Calculated properties

formula  space group  system  measured  method  formation energy [eV/atom]
RbNaMgCl$_{4}$  Pnma  -  -  r2SCAN meta-GGA  -2.15
Cr3BO6  Pnma  -  -  r2SCAN+U  -2.44
Ba$_{4}$CaCo$_{2}$N$_{4}$  P2$_{1}$/c  -  -  r2SCAN meta-GGA  -0.62
ZnCl$_{2}$  Ibam  -  ZnCl2 (phase not stated): formation enthalpy = -415.05 kJ/mol, or -1.4339 eV/atom (298.15 K)  HSE06+D3  -1.31
Sr$_{3}$Co(CN)$_{3}$  P6$_{3}$/m  -  -  r2SCAN meta-GGA  -0.73
BeAl$_{4}$  I4/m  -  -  r2SCAN meta-GGA  0.12
PtSnS  Pca2$_{1}$  -  -  r2SCAN meta-GGA  -0.66
BeGeAs2  I-42d  -  -  HSE06 hybrid DFT  -0.25
Ni$_{17}$O$_{4}$(AsO$_{6}$)$_{2}$(AsO$_{4}$)$_{4}$  P2/m  -  -  r2SCAN+U  -1.37
Cs$_{5}$NiO$_{4}$  Pbca  -  -  r2SCAN+U  -1.20
Sr$_{4}$Ga$_{10}$Sn$_{13}$  I$\bar{4}$3m  -  -  DFT (PBEsol)  -0.22
K$_{2}$CuNpO$_{6}$  I4/m  -  -  r2SCAN+U  -2.06
Ac4RhH12  Im-3m  -  -  r2SCAN meta-GGA  -0.48
InNb$_{6}$S$_{8}$  P$\bar{3}$  -  -  r2SCAN meta-GGA  -1.23
Ca$_{2}$B$_{2}$O$_{5}$  P2$_{1}$/c  -  formation enthalpy = -2734.4 kJ/mol (298 K)  r2SCAN meta-GGA  -3.06
Zr$_{3}$Ti$_{2}$AlSi$_{2}$N  Cmcm  -  -  r2SCAN meta-GGA  -1.07
Si$_{3}$O$_{6}$S  Cm  spin polarisation off  -  r2SCAN+rVV10  -2.67
In$_{2}$Sn$_{3}$Bi$_{2}$  Pnnm  -  -  r2SCAN+rVV10  0.12
GaSe  Fd$\bar{3}$m  -  GaSe (phase not stated): formation enthalpy = -146.4 kJ/mol, or -0.7587 eV/atom (298 K)  HSE06 hybrid DFT  -0.61
Li5Ir4F  P2/m  -  -  r2SCAN+rVV10  -0.64
CuIn$_{3}$P$_{2}$Te$_{2}$  P$\bar{4}$m2  -  -  r2SCAN+rVV10  -0.33
Cd4Mn5SbTe8  I-4m2  -  -  r2SCAN+rVV10  -0.43
Mg13GeO12  P4/nmm  -  -  r2SCAN meta-GGA  -2.71
Zr$_{2}$ZnIn$_{3}$  Cmmm  -  -  r2SCAN meta-GGA  -0.40
SnAs$_{2}$  Pbam  -  -  HSE06 hybrid DFT  -0.04
Cu3AsO4  Pmn21  -  -  r2SCAN+U  -0.92
Ho$_{2}$Fe$_{3}$Si$_{5}$  P4/mnc  -  -  r2SCAN meta-GGA  -0.57
MnWO4  P2/c  -  formation enthalpy = -1305 kJ/mol (monoclinic, 298 K)  r2SCAN+U  -2.25
LiNi$_{2}$O$_{4}$  I4$_{1}$/amd  -  -  r2SCAN+U  -1.20
SrLaVMoO$_{6}$  P2$_{1}$  -  -  r2SCAN meta-GGA  -2.95
GaPO$_{3}$ClF  P3  -  -  r2SCAN+rVV10  -2.24
InSe$_{3}$  P1  -  -  r2SCAN+rVV10  -0.36